Computed values

| formula | symmetry | system | theory | remark | result | expt. |
|---|---|---|---|---|---|---|
| MgZnTe2 | P-4m2 | -0.5% biaxial strain in the (001) plane | MS2 | - | directionally averaged hole effective mass (harmonic mean) 0.324 m₀ | - |
| dolomite C2CaMgO6 | #148 | under an applied pressure of 9 GPa | SCAN | doubtful | directionally averaged hole effective mass (harmonic mean) 3.980 m₀ | - |
| Br2CsO6Rb | #160 | - | LAK | - | directionally averaged hole effective mass (harmonic mean) 2.053 m₀ | - |
| Al3As4In | #215 | - | LDA | - | directionally averaged hole effective mass (harmonic mean) 0.215 m₀ | - |
| wurtzite AlP | P63mc | - | GLLB-SC | - | directionally averaged hole effective mass (harmonic mean) 0.513 m₀ | - |
| Li2N2Zr | #164 | - | PBE | - | directionally averaged hole effective mass (harmonic mean) 0.502 m₀ | - |
| half-Heusler ScNiSb | F-43m | at 10 GPa | LDA (VWN) | - | directionally averaged hole effective mass (harmonic mean) 0.379 m₀ | - |
| B3N2P | #119 | - | PBEsol | doubtful | directionally averaged hole effective mass (harmonic mean) 0.274 m₀ | - |
| In2N3Sc | #164 | - | LDA | - | directionally averaged hole effective mass (harmonic mean) 0.404 m₀ | - |
| cubic AlSb | - | uniaxial strain ∥ [111]: +1.5% | GLLB-SC | - | directionally averaged hole effective mass (harmonic mean) 0.219 m₀ | unstrained AlSb (F-43m): hole mass 0.4 m_e (mean value) |
| delafossite CuO2Rh | #166 | - | vdW-DF-cx | - | directionally averaged hole effective mass (harmonic mean) 2.156 m₀ | - |
| Ga2S3 | #167 | - | r²SCAN | - | directionally averaged hole effective mass (harmonic mean) 0.575 m₀ | - |
| AlN3Sc2 | #139 | - | TPSS | doubtful: the gap is so narrow that the bands may be inverted | directionally averaged hole effective mass (harmonic mean) 0.339 m₀ | - |
| KLiTe | #129 | - | PBEsol | doubtful | directionally averaged hole effective mass (harmonic mean) 0.607 m₀ | - |
| w-BN | #186 | under an applied pressure of 7.5 GPa | r²SCAN | - | directionally averaged hole effective mass (harmonic mean) 0.666 m₀ | - |
| C2HfSi | #156 | uniaxial strain ∥ [1-100]: -0.8% | r²SCAN | - | directionally averaged hole effective mass (harmonic mean) 0.746 m₀ | - |
| AlBaGeH | #156 | -2% equibiaxial strain in (0001) | PBE | doubtful | directionally averaged hole effective mass (harmonic mean) 0.236 m₀ | - |
| antifluorite Li2Te | - | - | r²SCAN | - | directionally averaged hole effective mass (harmonic mean) 0.501 m₀ | - |
| Al4As3P | #215 | - | PBEsol | - | directionally averaged hole effective mass (harmonic mean) 0.257 m₀; G_H 40.92 GPa; Young's modulus (Voigt–Reuss–Hill average) 104.0 GPa; maximum zone-centre phonon frequency ω_max of the modelled cell 395.0 cm-1; energy of mixing ΔE_mix (reference states: AlP and AlAs, both in space group F-43m) 5.043 meV per atom; Hill-averaged Poisson ratio 0.271 | - |
| B2PSb | #115 | under an applied pressure of 6 GPa | rSCAN | - | directionally averaged hole effective mass (harmonic mean) 0.229 m₀ | - |
| B1 SSr | - | strained +1.5% in shear between [001] and [110] | PBEsol | - | directionally averaged hole effective mass (harmonic mean) 0.502 m₀; G_H 34.61 GPa; Young's modulus (Voigt–Reuss–Hill average) 85.36 GPa; E_strain 0.489 meV per atom; shear stress τ 0.393 GPa | - |
| MgAl2O4 spinel | Fd-3m | -2% uniaxial strain along [001] | LAK | doubtful | directionally averaged hole effective mass (harmonic mean) 3.724 m₀ | - |
| 3C-CSi | - | uniaxial strain ∥ [001]: +1% | GFN1-xTB (tight binding) | doubtful | directionally averaged hole effective mass (harmonic mean) 0.724 m₀ | unstrained CSi (3C, F-43m): hole mass 0.45 m_e |
| InAlO3 | R3m | +1.2% biaxial strain in the (0001) plane | PW91 | doubtful | directionally averaged hole effective mass (harmonic mean) 1.721 m₀ | - |